DFT (r2SCAN) run on trigonal Ta2Au2N [P-3m1, trigonal] finished: net moment = 0.00 μB per atom
DFT (r2SCAN) run on orthorhombic LiSrBiMoO6 [Pna21, orthorhombic] finished: net moment = 0.00 μB per atom
DFT (r2SCAN) run on BaB2C2 [P4/mbm] finished: net moment = 0.00 μB per atom
DFT (r2SCAN) run on tetragonal Mn2Fe2Rh5Hg3 [P4/mmm, tetragonal] (remark: the magnetic order is undecided) finished: net moment = 0.00 μB per atom